formula, space group, system, theory, remark, result
Ta(NH2)Cl5 adsorbed on the N-terminated (10-11) surface of ε-TaN, -, -, RPBE//rev-vdW-DF2, "the same calculation in rev-vdW-DF2 missed its lab check; some starts fell apart, so it may be short-lived", "formation energy (against Ta(s), HCl(g), NH3(g) and H2(g)) -5.34 eV"
W substituting for Ni at the Σ5 (310)[001] symmetric tilt grain boundary in CsCl-type NiAl, -, one solute atom per 0.78 nm², RPBE, not checked against measurements, segregation energy from a substitutional site in bulk NiAl (negative if bound) (most stable site) -1.17 eV
ZnS, "P6_3mc, No. 186", "embedded four-layer slab with cubic stacking on (0001), for the pair of bounding faces", PBEsol on r2SCAN geometries, not checked against measurements, fault energy -27.2 mJ/m²
amorphous TiO2 surface with an OH density of 4.1 nm⁻², -, "H2 adsorbed on a full inhibitor layer of aniline (bound by aniline + OH* → C6H6N* + H2O; 2.7 per nm²), 1.46 nm² slab cell, gas phase at 10 Pa", transition-state theory on rev-vdW-DF2//r2SCAN+rVV10, r2SCAN+rVV10 missed its lab check on layers' densities and losses; one patch of a glass that a learned potential made, "log10 of the equilibrium fractional coverage by the intact molecule, ignoring reactions (250 °C) -7.5"
amorphous HfO2 surface with an OH density of 6.7 nm⁻², -, "reaction O-H* + HfCp2Me2 → O-Hf(C5H5)Me2* + CpH (HfCp2Me2 = bis(cyclopentadienyl)dimethylhafnium) at a full inhibitor layer of trimethoxy(propyl)silane (bound by Si(nPr)(OMe)3 + H* → SiC5H13O2* + CH4O; 2.5 per nm²), 1.19 nm² slab cell, gas phase at 10 Pa", transition-state theory on optB88-vdW//r2SCAN+rVV10, "not checked against measurements; from a constrained structure, not a true saddle; one patch of a glass that a learned potential made; other bonds change too; the final products' energy is unknown; with estimated vibrations", "log10 of the net rate per site in s⁻¹, ignoring competing reactions (150 °C) -39.9; log10 of the net rate per site in s⁻¹, ignoring competing reactions (250 °C) -32.8; log10 of the net rate per site in s⁻¹, ignoring competing reactions (350 °C) -28.0"
OH-terminated amorphous SiO2 (4.1 OH nm⁻²), -, "Si atom (in C3H9Si; bonded to 3 C, and to O of the surface) of the adsorbed product of the step O-H* + SiMe3Cl → O-SiMe3* + HCl, 0.69 nm⁻² coverage", r2SCAN on r2SCAN+rVV10 geometries, "one small patch, and a learned potential made the glass; the surface is metastable, as it has a lower form; the product may have lower forms", "Bader charge of Si (ground state) 2.90 e; Bader charge of Si (with the core hole, counting its charge) 2.16 e; adsorbate's gain of Bader electrons with the core hole (which overstates the charge transfer) 0.19"
elementary step SiCl3F* → SiCl2F* + Cl* over the silicon-terminated (021) facet of C49-phase TiSi2 (axis convention a < c < b), -, -, r2SCAN+rVV10//rev-vdW-DF2, not checked against measurements, reaction energy (each species adsorbed separately) -1.24 eV
the aqueous cleavage of the Si-H bond of SiHF2-H by water, -, "3 further explicit waters, in pure water, associative path", r2SCAN-D4/SMD//B3LYP-D4, this method missed its lab check; the change with temperature is unreliable, "log10 of the Eyring rate per bond in s⁻¹ (80 °C, in pure water) 5.0; log10 of the Eyring rate per bond in s⁻¹ (160 °C, in pure water) 5.1"